Relaxed structures from a DFT study of Ru at the coincidence interface of Rh(111) with two sheets of graphene

They can include metastable forms and reference structures, such as a clean host or a free molecule. Learned potentials proposed many of the starting structures, and made any amorphous part.

A periodic cell (C64Rh90Ru), relaxed in r2SCAN+rVV10 with the first 45 atoms held:
155
Lattice="9.3746 2.3196 0 -6.6962 6.9589 0 0 0 22.1977" pbc="T T T"
C -3.356 3.497 15.655
C 5.347 3.485 15.655
C 4 3.873 15.656
C 6.356 4.457 15.656
C 3.663 5.233 15.655
C 4.673 6.205 15.656
C 5.68 2.144 15.91
C 3.005 2.914 15.913
C 7.684 4.075 15.913
C -2.361 4.456 15.91
C 2.336 5.615 15.91
C 4.34 7.546 15.913
C 4.676 1.186 16.094
C 3.344 1.572 16.113
C 7.012 1.767 16.105
C -0.698 2.72 16.113
C 8.012 2.727 16.094
C 1.674 3.304 16.094
C -1.03 4.066 16.094
C 1.343 4.65 16.105
C -2.7 5.798 16.105
C -4.032 6.185 16.094
C 2.008 6.963 16.094
C 3.008 7.923 16.113
C 2.346 0.584 16.37
C 0.992 0.979 16.419
C 0.657 2.349 16.37
C 9.347 2.323 16.37
C -0.012 5.023 16.354
C -0.347 6.391 16.391
C -1.7 6.785 16.354
C 0.67 7.366 16.354
Rh 0.968 2.531 18.628
Rh 9.034 2.502 18.628
Rh -0.329 4.842 18.623
Rh -4.348 7.182 18.628
Rh -1.699 7.15 18.623
Rh 0.985 7.182 18.623
Rh -1.703 2.513 18.7
Rh 3.668 2.546 18.7
Rh 6.334 2.536 18.697
Rh -3.027 4.827 18.697
Rh 5.01 4.845 18.724
Rh 2.348 4.853 18.697
Rh 3.69 7.157 18.7
Rh 0.992 0.979 0.809
Rh 3.676 0.977 0.805
Rh -3.028 3.3 0.805
Rh -0.349 3.304 0.805
Rh 2.331 3.299 0.807
Rh 5.012 3.299 0.804
Rh 7.687 3.297 0.808
Rh -4.364 5.617 0.808
Rh -1.687 5.618 0.799
Rh 0.991 5.617 0.799
Rh 3.67 5.614 0.804
Rh -0.347 7.937 0.8
Rh 2.327 7.932 0.805
Rh -1.69 2.524 2.996
Rh 0.989 2.522 3.006
Rh 3.67 2.528 2.996
Rh 6.351 2.522 2.999
Rh 9.03 2.525 3.006
Rh -3.026 4.849 2.999
Rh -0.35 4.842 2.997
Rh 2.326 4.843 2.999
Rh 5.009 4.844 2.999
Rh -4.368 7.168 3.006
Rh -1.689 7.167 2.997
Rh 0.994 7.164 2.997
Rh 3.672 7.162 2.996
Rh -0.341 1.746 5.206
Rh 2.321 1.75 5.206
Rh 5.005 1.754 5.198
Rh -1.688 4.069 5.198
Rh 0.99 4.077 5.192
Rh 3.668 4.073 5.199
Rh 6.348 4.071 5.199
Rh -5.703 6.401 5.206
Rh -3.023 6.39 5.193
Rh -0.349 6.392 5.197
Rh 2.333 6.394 5.198
Rh 5.01 6.393 5.199
Rh 0.987 8.708 5.192
Ru 0.991 0.979 7.382
Rh 3.653 0.98 7.359
Rh -3.024 3.291 7.367
Rh -0.341 3.284 7.358
Rh 2.321 3.285 7.36
Rh 5.001 3.299 7.366
Rh 7.702 3.297 7.36
Rh -4.374 5.632 7.361
Rh -1.694 5.622 7.361
Rh 0.99 5.612 7.36
Rh 3.673 5.624 7.367
Rh -0.344 7.941 7.36
Rh 2.338 7.951 7.358
Rh -1.688 2.525 9.522
Rh 0.982 2.513 9.508
Rh 3.669 2.524 9.522
Rh 6.353 2.517 9.508
Rh 9.038 2.523 9.507
Rh -0.356 4.847 9.504
Rh 2.32 4.841 9.509
Rh 5.009 4.843 9.527
Rh -3.025 4.852 9.51
Rh -4.374 7.174 9.508
Rh -1.684 7.168 9.504
Rh 0.989 7.156 9.503
Rh 3.667 7.162 9.523
C -3.309 3.495 12.543
C 5.394 3.488 12.548
C 5.058 4.845 12.478
C 3.716 5.234 12.538
C -1.637 1.752 12.636
C 4.389 2.522 12.618
C 3.049 2.912 12.623
C -1.97 3.107 12.617
C 6.732 3.103 12.627
C 2.712 4.267 12.609
C -3.644 4.847 12.613
C -4.986 5.234 12.627
C 3.382 6.587 12.612
C 0.035 0.013 12.726
C 2.381 0.592 12.719
C 4.724 1.172 12.743
C -0.299 1.366 12.713
C 2.046 1.946 12.705
C 0.706 2.333 12.718
C 0.372 3.687 12.747
C -0.967 4.073 12.736
C 1.377 4.654 12.733
C -2.641 5.811 12.739
C -5.321 6.584 12.709
C 2.045 6.972 12.739
C 7.065 1.753 12.75
C -1.302 5.425 12.797
C 1.042 6.006 12.796
C -2.976 7.164 12.752
C -0.634 7.745 12.805
C 1.709 8.325 12.759
C -0.298 6.392 12.851
Rh -0.339 1.75 20.843
Rh 2.324 1.746 20.843
Rh 5.011 1.739 20.833
Rh -1.676 4.08 20.832
Rh 0.986 4.059 20.823
Rh 3.661 4.065 20.843
Rh 6.36 4.067 20.844
Rh -5.707 6.401 20.844
Rh -3.035 6.403 20.823
Rh -0.348 6.392 20.824
Rh 2.318 6.397 20.832
Rh 5.008 6.404 20.843
Rh 1.006 8.713 20.824

A periodic cell (C64Rh90Ru), relaxed in r2SCAN+rVV10 with the first 45 atoms held:
155
Lattice="9.3746 2.3196 0 -6.6962 6.9589 0 0 0 22.1977" pbc="T T T"
C -3.356 3.497 15.655
C 5.347 3.485 15.655
C 4 3.873 15.656
C 6.356 4.457 15.656
C 3.663 5.233 15.655
C 4.673 6.205 15.656
C 5.68 2.144 15.91
C 3.005 2.914 15.913
C 7.684 4.075 15.913
C -2.361 4.456 15.91
C 2.336 5.615 15.91
C 4.34 7.546 15.913
C 4.676 1.186 16.094
C 3.344 1.572 16.113
C 7.012 1.767 16.105
C -0.698 2.72 16.113
C 8.012 2.727 16.094
C 1.674 3.304 16.094
C -1.03 4.066 16.094
C 1.343 4.65 16.105
C -2.7 5.798 16.105
C -4.032 6.185 16.094
C 2.008 6.963 16.094
C 3.008 7.923 16.113
C 2.346 0.584 16.37
C 0.992 0.979 16.419
C 0.657 2.349 16.37
C 9.347 2.323 16.37
C -0.012 5.023 16.354
C -0.347 6.391 16.391
C -1.7 6.785 16.354
C 0.67 7.366 16.354
Rh 0.968 2.531 18.628
Rh 9.034 2.502 18.628
Rh -0.329 4.842 18.623
Rh -4.348 7.182 18.628
Rh -1.699 7.15 18.623
Rh 0.985 7.182 18.623
Rh -1.703 2.513 18.7
Rh 3.668 2.546 18.7
Rh 6.334 2.536 18.697
Rh -3.027 4.827 18.697
Rh 5.01 4.845 18.724
Rh 2.348 4.853 18.697
Rh 3.69 7.157 18.7
Rh 0.991 0.978 0.809
Rh 3.676 0.977 0.804
Rh -3.029 3.297 0.805
Rh -0.35 3.304 0.805
Rh 2.331 3.299 0.808
Rh 5.011 3.298 0.804
Rh 7.686 3.297 0.807
Rh -4.364 5.616 0.807
Rh -1.687 5.618 0.798
Rh 0.99 5.617 0.799
Rh 3.669 5.615 0.804
Rh -0.347 7.937 0.799
Rh 2.326 7.932 0.804
Rh -1.686 2.522 3.003
Rh 0.989 2.523 3.004
Rh 3.666 2.525 3.002
Rh 6.35 2.522 2.997
Rh 9.028 2.524 3.003
Rh -0.351 4.843 2.997
Rh 2.325 4.843 2.998
Rh 5.012 4.845 2.99
Rh -3.029 4.85 2.992
Rh -4.368 7.167 3.004
Rh -1.688 7.166 2.996
Rh 0.992 7.163 2.996
Rh 3.67 7.163 2.996
Rh -0.351 1.751 5.199
Rh 2.33 1.754 5.199
Rh 5.007 1.754 5.196
Rh -1.693 4.073 5.189
Rh 0.988 4.073 5.196
Rh 3.671 4.075 5.19
Rh 6.346 4.072 5.196
Rh -5.705 6.387 5.191
Rh -3.028 6.391 5.194
Rh -0.351 6.39 5.196
Rh 2.33 6.39 5.195
Rh 5.008 6.39 5.192
Rh 0.99 8.709 5.195
Rh 0.99 0.979 7.37
Rh 3.673 0.974 7.361
Rh -3.032 3.297 7.365
Rh -0.35 3.296 7.372
Rh 2.327 3.297 7.374
Rh 5.005 3.3 7.366
Rh 7.679 3.296 7.362
Rh -4.369 5.616 7.362
Rh -1.691 5.614 7.364
Rh 0.991 5.624 7.363
Rh 3.67 5.618 7.366
Rh -0.351 7.938 7.366
Rh 2.33 7.938 7.361
Ru 0.981 2.521 9.441
Rh -1.669 2.525 9.521
Rh 3.649 2.517 9.521
Rh 6.362 2.521 9.517
Rh 9.033 2.537 9.516
Rh -3.026 4.844 9.516
Rh -0.343 4.832 9.514
Rh 2.312 4.82 9.519
Rh 4.998 4.841 9.532
Rh -4.379 7.182 9.517
Rh -1.692 7.173 9.512
Rh 0.986 7.151 9.511
Rh 3.668 7.171 9.518
C -3.321 3.466 12.543
C 5.046 4.816 12.481
C 3.703 5.205 12.546
C -1.65 1.723 12.644
C 4.376 2.494 12.628
C 3.036 2.883 12.637
C -1.983 3.078 12.624
C 6.719 3.074 12.633
C 5.381 3.46 12.554
C 2.7 4.239 12.625
C -3.656 4.819 12.611
C -4.999 5.205 12.626
C 3.369 6.559 12.617
C -0.312 1.338 12.721
C 2.033 1.918 12.715
C 0.694 2.305 12.729
C -0.981 4.044 12.748
C -2.654 5.782 12.741
C -5.333 6.556 12.71
C -6.674 6.943 12.731
C 2.032 6.944 12.749
C -4.328 7.522 12.723
C 0.359 3.658 12.764
C 1.364 4.625 12.751
C -1.315 5.396 12.805
C 1.029 5.977 12.81
C -2.989 7.135 12.756
C -0.647 7.716 12.813
C -1.985 8.103 12.751
C 1.696 8.296 12.767
C 0.357 8.683 12.759
C -0.311 6.363 12.862
Rh -0.339 1.75 20.843
Rh 2.324 1.746 20.843
Rh 5.011 1.738 20.832
Rh -1.677 4.079 20.834
Rh 0.986 4.059 20.823
Rh 3.66 4.064 20.843
Rh 6.36 4.067 20.842
Rh -5.707 6.401 20.844
Rh -3.035 6.402 20.823
Rh -0.349 6.392 20.823
Rh 2.317 6.397 20.833
Rh 5.007 6.404 20.842
Rh 1.005 8.712 20.823

A periodic cell (C64Rh90Ru), relaxed in r2SCAN+rVV10 with the first 45 atoms held:
155
Lattice="9.3746 2.3196 0 -6.6962 6.9589 0 0 0 22.1977" pbc="T T T"
C -3.356 3.497 15.655
C 5.347 3.485 15.655
C 4 3.873 15.656
C 6.356 4.457 15.656
C 3.663 5.233 15.655
C 4.673 6.205 15.656
C 5.68 2.144 15.91
C 3.005 2.914 15.913
C 7.684 4.075 15.913
C -2.361 4.456 15.91
C 2.336 5.615 15.91
C 4.34 7.546 15.913
C 4.676 1.186 16.094
C 3.344 1.572 16.113
C 7.012 1.767 16.105
C -0.698 2.72 16.113
C 8.012 2.727 16.094
C 1.674 3.304 16.094
C -1.03 4.066 16.094
C 1.343 4.65 16.105
C -2.7 5.798 16.105
C -4.032 6.185 16.094
C 2.008 6.963 16.094
C 3.008 7.923 16.113
C 2.346 0.584 16.37
C 0.992 0.979 16.419
C 0.657 2.349 16.37
C 9.347 2.323 16.37
C -0.012 5.023 16.354
C -0.347 6.391 16.391
C -1.7 6.785 16.354
C 0.67 7.366 16.354
Rh 0.968 2.531 18.628
Rh 9.034 2.502 18.628
Rh -0.329 4.842 18.623
Rh -4.348 7.182 18.628
Rh -1.699 7.15 18.623
Rh 0.985 7.182 18.623
Rh -1.703 2.513 18.7
Rh 3.668 2.546 18.7
Rh 6.334 2.536 18.697
Rh -3.027 4.827 18.697
Rh 5.01 4.845 18.724
Rh 2.348 4.853 18.697
Rh 3.69 7.157 18.7
Rh 0.993 0.979 0.808
Rh 3.677 0.977 0.803
Rh -3.028 3.298 0.804
Rh -0.35 3.304 0.805
Rh 2.332 3.299 0.806
Rh 5.011 3.299 0.804
Rh 7.686 3.298 0.807
Rh -4.365 5.614 0.807
Rh -1.687 5.618 0.8
Rh 0.991 5.617 0.8
Rh 3.67 5.614 0.803
Rh -0.347 7.937 0.799
Rh 2.326 7.932 0.804
Rh -1.686 2.522 3.002
Rh 0.989 2.524 3.004
Rh 3.667 2.525 3.001
Rh 6.351 2.522 2.997
Rh 9.028 2.521 2.998
Rh -3.025 4.848 2.999
Rh -0.35 4.843 2.998
Rh 2.327 4.844 2.998
Rh 5.009 4.844 2.994
Rh -4.37 7.168 2.997
Rh -1.689 7.166 2.997
Rh 0.993 7.162 2.998
Rh 3.675 7.167 2.996
Rh -0.35 1.749 5.19
Rh 2.329 1.754 5.196
Rh 5.007 1.752 5.196
Rh -1.688 4.071 5.197
Rh 0.99 4.074 5.196
Rh 3.669 4.075 5.196
Rh 6.347 4.072 5.197
Rh -5.705 6.39 5.193
Rh -3.029 6.392 5.188
Rh -0.35 6.391 5.197
Rh 2.333 6.393 5.189
Rh 5.01 6.391 5.196
Rh 0.99 8.709 5.194
Rh 0.991 0.977 7.357
Rh 3.669 0.976 7.361
Rh -3.035 3.294 7.366
Rh -0.348 3.299 7.372
Rh 2.336 3.293 7.362
Rh 5.008 3.299 7.369
Rh 7.688 3.3 7.362
Rh -4.37 5.617 7.362
Rh -1.69 5.615 7.375
Rh 0.99 5.617 7.374
Rh 3.668 5.617 7.366
Rh -0.349 7.946 7.363
Rh 2.33 7.938 7.36
Ru -0.355 4.845 9.439
Rh -1.681 2.544 9.522
Rh 0.973 2.534 9.516
Rh 3.663 2.527 9.52
Rh 6.353 2.514 9.517
Rh 9.034 2.527 9.512
Rh 2.302 4.832 9.519
Rh 5.015 4.842 9.534
Rh -3.012 4.853 9.52
Rh 0.983 7.142 9.512
Rh -4.362 7.161 9.512
Rh -1.673 7.154 9.513
Rh 3.656 7.16 9.518
C -3.291 3.456 12.547
C 5.076 4.807 12.481
C 3.733 5.196 12.544
C -1.62 1.714 12.647
C 4.406 2.484 12.624
C 3.066 2.874 12.629
C -1.953 3.069 12.627
C 6.749 3.065 12.637
C 5.411 3.45 12.554
C 2.729 4.23 12.62
C -3.626 4.809 12.612
C -4.969 5.196 12.625
C 3.399 6.55 12.617
C -0.282 1.329 12.72
C 2.063 1.908 12.707
C 0.724 2.296 12.725
C -0.95 4.035 12.75
C 1.394 4.616 12.749
C -2.624 5.773 12.742
C -5.304 6.547 12.705
C -6.644 6.934 12.729
C -4.298 7.513 12.715
C -1.955 8.093 12.749
C 0.389 3.649 12.762
C -1.285 5.387 12.807
C 1.059 5.968 12.812
C 2.062 6.934 12.751
C -2.959 7.126 12.753
C -0.617 7.707 12.817
C 1.726 8.287 12.769
C 0.386 8.674 12.763
C -0.281 6.354 12.865
Rh -0.339 1.75 20.843
Rh 2.324 1.746 20.842
Rh 5.011 1.738 20.832
Rh -1.676 4.08 20.833
Rh 0.986 4.06 20.823
Rh 3.661 4.064 20.841
Rh 6.361 4.067 20.841
Rh -5.707 6.401 20.843
Rh -3.035 6.402 20.824
Rh -0.348 6.392 20.824
Rh 2.317 6.397 20.834
Rh 5.007 6.404 20.841
Rh 1.005 8.712 20.824

A slab (C64Rh90Ru), relaxed in r2SCAN+rVV10 with the first 45 atoms held:
155
Lattice="9.3746 2.3196 0 -6.6962 6.9589 0 0 0 32.23" pbc="T T F"
C -3.356 3.497 9.67
C 5.347 3.485 9.67
C 4 3.873 9.671
C 6.356 4.457 9.671
C 3.663 5.233 9.67
C 4.673 6.205 9.671
C 5.68 2.144 9.925
C 3.005 2.914 9.928
C 7.684 4.075 9.928
C -2.361 4.456 9.925
C 2.336 5.615 9.925
C 4.34 7.546 9.928
C 4.676 1.186 10.109
C 3.344 1.572 10.128
C 7.012 1.767 10.12
C -0.698 2.72 10.128
C 8.012 2.727 10.109
C 1.674 3.304 10.109
C -1.03 4.066 10.109
C 1.343 4.65 10.12
C -2.7 5.798 10.12
C -4.032 6.185 10.109
C 2.008 6.963 10.109
C 3.008 7.923 10.128
C 2.346 0.584 10.385
C 0.992 0.979 10.434
C 0.657 2.349 10.385
C 9.347 2.323 10.385
C -0.012 5.023 10.369
C -0.347 6.391 10.406
C -1.7 6.785 10.369
C 0.67 7.366 10.369
Rh 0.968 2.531 12.643
Rh 9.034 2.502 12.643
Rh -0.329 4.842 12.638
Rh -4.348 7.182 12.643
Rh -1.699 7.15 12.638
Rh 0.985 7.182 12.638
Rh -1.703 2.513 12.715
Rh 3.668 2.546 12.715
Rh 6.334 2.536 12.712
Rh -3.027 4.827 12.712
Rh 5.01 4.845 12.739
Rh 2.348 4.853 12.712
Rh 3.69 7.157 12.715
C 5.304 3.487 6.531
C 4.969 4.841 6.499
C 3.629 5.227 6.534
C 5.974 5.808 6.529
C 4.299 2.521 6.586
C 2.96 2.907 6.607
C -2.062 3.101 6.579
C 6.643 3.101 6.58
C 7.647 4.067 6.598
C 2.625 4.261 6.588
C -3.736 4.841 6.583
C 3.294 6.581 6.586
C 4.299 7.547 6.604
C 2.29 0.588 6.68
C 4.634 1.169 6.655
C -0.389 1.361 6.665
C 6.977 1.748 6.652
C 1.956 1.942 6.671
C 0.616 2.328 6.677
C 9.321 2.328 6.677
C 0.281 3.681 6.672
C -1.058 4.067 6.65
C 1.287 4.647 6.656
C -1.393 5.42 6.676
C -2.732 5.806 6.653
C 0.951 6 6.68
C -0.388 6.387 6.705
C -5.41 6.58 6.669
C 1.956 6.967 6.655
C -3.067 7.16 6.674
C -0.723 7.741 6.678
C 1.62 8.32 6.672
Rh 5.012 1.738 14.849
Rh -1.675 4.08 14.85
Rh 0.987 4.06 14.84
Rh -3.033 6.402 14.84
Rh -0.346 6.392 14.841
Rh 2.319 6.397 14.849
Rh 1.006 8.714 14.841
Rh -0.336 1.749 14.861
Rh 2.325 1.746 14.859
Rh 3.661 4.064 14.859
Rh 6.361 4.068 14.858
Rh -5.706 6.4 14.861
Rh 5.008 6.404 14.858
Rh 0.992 0.98 17.024
Rh 3.677 0.978 17.02
Rh -3.028 3.301 17.02
Rh -0.35 3.306 17.02
Rh 2.332 3.3 17.023
Rh 5.011 3.3 17.02
Rh 7.686 3.299 17.022
Rh -4.364 5.617 17.023
Rh -1.687 5.619 17.015
Rh 0.991 5.618 17.014
Rh 3.671 5.617 17.02
Rh -0.348 7.938 17.014
Rh 2.328 7.934 17.02
Rh -1.683 2.519 19.212
Rh 0.992 2.525 19.222
Rh 3.667 2.525 19.218
Rh 6.352 2.523 19.215
Rh 9.031 2.527 19.224
Rh -0.348 4.846 19.216
Rh 2.327 4.847 19.213
Rh 5.012 4.846 19.211
Rh -3.022 4.85 19.216
Rh -4.369 7.169 19.215
Rh -1.686 7.166 19.216
Rh 0.998 7.168 19.207
Rh 3.673 7.169 19.22
Rh -0.346 1.756 21.419
Rh 2.334 1.752 21.419
Rh 5.011 1.757 21.409
Rh -1.684 4.084 21.42
Rh 0.996 4.074 21.409
Rh 3.673 4.074 21.413
Rh 6.352 4.075 21.413
Rh -5.7 6.391 21.419
Rh -3.014 6.386 21.421
Rh -0.354 6.389 21.42
Rh 2.331 6.393 21.414
Rh 5.01 6.39 21.409
Rh 0.991 8.711 21.414
Rh 0.998 0.975 23.585
Rh 3.68 0.966 23.581
Rh -3.015 3.313 23.58
Rh -0.351 3.316 23.582
Rh 2.329 3.306 23.581
Rh 5.01 3.295 23.579
Rh 7.692 3.307 23.585
Rh -4.347 5.618 23.582
Ru -1.684 5.62 23.611
Rh 0.977 5.622 23.582
Rh 3.678 5.622 23.579
Rh -0.355 7.927 23.582
Rh 2.325 7.939 23.584
Rh -1.685 2.526 25.737
Rh 0.998 2.527 25.727
Rh 3.67 2.531 25.727
Rh 6.347 2.533 25.727
Rh 9.028 2.529 25.729
Rh 2.335 4.849 25.727
Rh 5.009 4.846 25.726
Rh -3.015 4.852 25.728
Rh -0.354 4.855 25.73
Rh -4.367 7.167 25.737
Rh -1.688 7.158 25.73
Rh 0.994 7.171 25.738
Rh 3.669 7.164 25.726

A slab (C64Rh90Ru), relaxed in r2SCAN+rVV10 with the first 45 atoms held:
155
Lattice="9.3746 2.3196 0 -6.6962 6.9589 0 0 0 32.23" pbc="T T F"
C -3.356 3.497 9.67
C 5.347 3.485 9.67
C 4 3.873 9.671
C 6.356 4.457 9.671
C 3.663 5.233 9.67
C 4.673 6.205 9.671
C 5.68 2.144 9.925
C 3.005 2.914 9.928
C 7.684 4.075 9.928
C -2.361 4.456 9.925
C 2.336 5.615 9.925
C 4.34 7.546 9.928
C 4.676 1.186 10.109
C 3.344 1.572 10.128
C 7.012 1.767 10.12
C -0.698 2.72 10.128
C 8.012 2.727 10.109
C 1.674 3.304 10.109
C -1.03 4.066 10.109
C 1.343 4.65 10.12
C -2.7 5.798 10.12
C -4.032 6.185 10.109
C 2.008 6.963 10.109
C 3.008 7.923 10.128
C 2.346 0.584 10.385
C 0.992 0.979 10.434
C 0.657 2.349 10.385
C 9.347 2.323 10.385
C -0.012 5.023 10.369
C -0.347 6.391 10.406
C -1.7 6.785 10.369
C 0.67 7.366 10.369
Rh 0.968 2.531 12.643
Rh 9.034 2.502 12.643
Rh -0.329 4.842 12.638
Rh -4.348 7.182 12.643
Rh -1.699 7.15 12.638
Rh 0.985 7.182 12.638
Rh -1.703 2.513 12.715
Rh 3.668 2.546 12.715
Rh 6.334 2.536 12.712
Rh -3.027 4.827 12.712
Rh 5.01 4.845 12.739
Rh 2.348 4.853 12.712
Rh 3.69 7.157 12.715
C 5.204 3.385 6.536
C 4.869 4.739 6.5
C 3.529 5.125 6.539
C 5.874 5.706 6.52
C 4.199 2.419 6.599
C 2.86 2.806 6.622
C -2.162 2.999 6.569
C 6.543 2.999 6.578
C -1.158 3.965 6.643
C 7.548 3.965 6.59
C 2.525 4.159 6.6
C -3.836 4.739 6.573
C -2.832 5.704 6.646
C 3.194 6.479 6.583
C 4.199 7.445 6.596
C -0.489 1.26 6.659
C 1.856 1.84 6.68
C 0.516 2.226 6.679
C 0.181 3.579 6.673
C 1.187 4.545 6.662
C -1.493 5.318 6.67
C 0.852 5.899 6.681
C -0.488 6.285 6.704
C -5.51 6.478 6.664
C 1.856 6.865 6.653
C -3.167 7.058 6.677
C -4.506 7.445 6.683
C -0.823 7.639 6.68
C -2.162 8.026 6.663
C 1.521 8.218 6.667
C 0.181 8.605 6.651
C 2.525 9.185 6.67
Rh 5.012 1.739 14.849
Rh 0.987 4.059 14.84
Rh -3.033 6.402 14.84
Rh -0.347 6.391 14.84
Rh 2.319 6.397 14.849
Rh 1.006 8.713 14.839
Rh -0.337 1.749 14.86
Rh 2.325 1.746 14.86
Rh -1.675 4.08 14.85
Rh 3.66 4.064 14.86
Rh 6.361 4.068 14.859
Rh -5.705 6.401 14.86
Rh 5.008 6.404 14.859
Rh 0.992 0.979 17.026
Rh 3.677 0.979 17.02
Rh -3.028 3.299 17.02
Rh -0.35 3.304 17.021
Rh 2.332 3.3 17.025
Rh 5.011 3.3 17.02
Rh 7.687 3.299 17.023
Rh -4.364 5.618 17.023
Rh -1.686 5.619 17.013
Rh 0.991 5.618 17.014
Rh 3.67 5.617 17.02
Rh -0.347 7.938 17.013
Rh 2.327 7.934 17.019
Rh -1.683 2.523 19.22
Rh 0.991 2.524 19.222
Rh 3.668 2.526 19.22
Rh 6.352 2.522 19.214
Rh 9.03 2.526 19.221
Rh -0.348 4.845 19.214
Rh 2.327 4.845 19.216
Rh 5.013 4.847 19.207
Rh -3.026 4.852 19.209
Rh -4.366 7.168 19.222
Rh -1.686 7.167 19.213
Rh 0.994 7.165 19.213
Rh 3.672 7.165 19.214
Rh -0.347 1.753 21.42
Rh 2.334 1.755 21.42
Rh 5.011 1.755 21.413
Rh -1.688 4.074 21.406
Rh 0.992 4.074 21.415
Rh 3.675 4.076 21.407
Rh 6.35 4.074 21.412
Rh -5.702 6.389 21.411
Rh -3.024 6.392 21.413
Rh -0.347 6.391 21.412
Rh 2.333 6.391 21.413
Rh 5.012 6.392 21.408
Rh 0.994 8.711 21.414
Rh 0.994 0.982 23.597
Rh 3.678 0.976 23.586
Rh -3.025 3.3 23.583
Rh -0.345 3.299 23.597
Rh 2.331 3.301 23.598
Rh 5.009 3.3 23.584
Rh 7.683 3.297 23.587
Rh -4.362 5.618 23.585
Rh -1.684 5.618 23.586
Rh 0.994 5.627 23.587
Rh 3.673 5.621 23.583
Rh -0.346 7.939 23.589
Rh 2.333 7.94 23.585
Rh -1.668 2.53 25.74
Ru 0.992 2.529 25.668
Rh 3.651 2.523 25.741
Rh 6.356 2.529 25.736
Rh 9.032 2.547 25.74
Rh -3.02 4.839 25.734
Rh -0.334 4.834 25.74
Rh 2.324 4.833 25.739
Rh 5 4.846 25.733
Rh -4.376 7.181 25.739
Rh -1.691 7.175 25.737
Rh 0.989 7.161 25.737
Rh 3.675 7.176 25.735

A slab (C64Rh91Ru), relaxed in r2SCAN+rVV10 with the first 45 atoms held:
156
Lattice="9.3746 2.3196 0 -6.6962 6.9589 0 0 0 32.23" pbc="T T F"
C -3.356 3.497 9.67
C 5.347 3.485 9.67
C 4 3.873 9.671
C 6.356 4.457 9.671
C 3.663 5.233 9.67
C 4.673 6.205 9.671
C 5.68 2.144 9.925
C 3.005 2.914 9.928
C 7.684 4.075 9.928
C -2.361 4.456 9.925
C 2.336 5.615 9.925
C 4.34 7.546 9.928
C 4.676 1.186 10.109
C 3.344 1.572 10.128
C 7.012 1.767 10.12
C -0.698 2.72 10.128
C 8.012 2.727 10.109
C 1.674 3.304 10.109
C -1.03 4.066 10.109
C 1.343 4.65 10.12
C -2.7 5.798 10.12
C -4.032 6.185 10.109
C 2.008 6.963 10.109
C 3.008 7.923 10.128
C 2.346 0.584 10.385
C 0.992 0.979 10.434
C 0.657 2.349 10.385
C 9.347 2.323 10.385
C -0.012 5.023 10.369
C -0.347 6.391 10.406
C -1.7 6.785 10.369
C 0.67 7.366 10.369
Rh 0.968 2.531 12.643
Rh 9.034 2.502 12.643
Rh -0.329 4.842 12.638
Rh -4.348 7.182 12.643
Rh -1.699 7.15 12.638
Rh 0.985 7.182 12.638
Rh -1.703 2.513 12.715
Rh 3.668 2.546 12.715
Rh 6.334 2.536 12.712
Rh -3.027 4.827 12.712
Rh 5.01 4.845 12.739
Rh 2.348 4.853 12.712
Rh 3.69 7.157 12.715
Ru 2.295 5.598 5.004
C -3.298 3.445 6.527
C 5.407 3.444 6.532
C 5.084 4.794 6.496
C -1.627 1.706 6.621
C 4.401 2.476 6.591
C 3.064 2.849 6.625
C -1.961 3.059 6.594
C 6.743 3.058 6.596
C -3.633 4.801 6.583
C -4.963 5.198 6.617
C 3.74 5.182 6.589
C -0.288 1.319 6.697
C 2.057 1.896 6.692
C 0.715 2.283 6.713
C 0.37 3.627 6.723
C -0.961 4.023 6.686
C 2.729 4.206 6.662
C -1.295 5.378 6.709
C -2.631 5.764 6.662
C -5.308 6.54 6.687
C 3.404 6.547 6.657
C -6.649 6.928 6.711
C -2.966 7.118 6.682
C -4.305 7.505 6.69
C -0.625 7.7 6.713
C -1.961 8.086 6.667
C 1.717 8.294 6.723
C 0.38 8.669 6.688
C 1.38 4.596 6.753
C 1.043 5.961 6.78
C -0.304 6.35 6.758
C 2.056 6.937 6.752
Rh 5.012 1.739 14.85
Rh -1.675 4.08 14.85
Rh 0.987 4.06 14.84
Rh -3.033 6.402 14.84
Rh -0.346 6.392 14.841
Rh 2.319 6.397 14.849
Rh 1.006 8.713 14.84
Rh -0.337 1.749 14.86
Rh 2.325 1.746 14.86
Rh 3.661 4.064 14.859
Rh 6.362 4.068 14.859
Rh -5.705 6.401 14.86
Rh 5.008 6.404 14.859
Rh 0.992 0.98 17.025
Rh 3.676 0.979 17.02
Rh -3.028 3.3 17.02
Rh -0.35 3.305 17.02
Rh 2.332 3.3 17.023
Rh 5.011 3.301 17.02
Rh 7.687 3.3 17.023
Rh -4.365 5.618 17.023
Rh -1.687 5.619 17.014
Rh 0.992 5.618 17.014
Rh 3.671 5.617 17.02
Rh -0.347 7.939 17.014
Rh 2.327 7.934 17.02
Rh -1.684 2.524 19.218
Rh 0.991 2.525 19.221
Rh 3.668 2.526 19.218
Rh 6.352 2.523 19.214
Rh 9.031 2.527 19.221
Rh -0.348 4.845 19.213
Rh 2.328 4.846 19.214
Rh 5.01 4.846 19.211
Rh -3.023 4.85 19.214
Rh -4.365 7.168 19.221
Rh -1.686 7.167 19.213
Rh 0.994 7.165 19.213
Rh 3.672 7.169 19.218
Rh -0.347 1.754 21.417
Rh 2.334 1.755 21.417
Rh 5.012 1.754 21.412
Rh -1.685 4.073 21.412
Rh 0.994 4.075 21.413
Rh 3.673 4.074 21.412
Rh 6.35 4.073 21.412
Rh -5.702 6.392 21.417
Rh -3.022 6.392 21.413
Rh -0.346 6.393 21.411
Rh 2.333 6.393 21.412
Rh 5.012 6.392 21.412
Rh 0.993 8.712 21.413
Rh 0.994 0.981 23.585
Rh 3.673 0.981 23.584
Rh -3.024 3.3 23.583
Rh -0.346 3.302 23.584
Rh 2.333 3.301 23.585
Rh 5.011 3.3 23.583
Rh 7.689 3.3 23.585
Rh -4.363 5.62 23.585
Rh -1.684 5.62 23.585
Rh 0.993 5.621 23.586
Rh 3.672 5.621 23.583
Rh -0.346 7.939 23.585
Rh 2.332 7.939 23.584
Rh -1.686 2.528 25.733
Rh 0.993 2.529 25.733
Rh 3.671 2.529 25.733
Rh 6.348 2.529 25.733
Rh 9.028 2.529 25.733
Rh -3.025 4.847 25.733
Rh -0.347 4.848 25.734
Rh 2.332 4.849 25.733
Rh 5.01 4.848 25.733
Rh -4.365 7.168 25.733
Rh -1.687 7.168 25.734
Rh 0.993 7.168 25.734
Rh 3.672 7.168 25.733
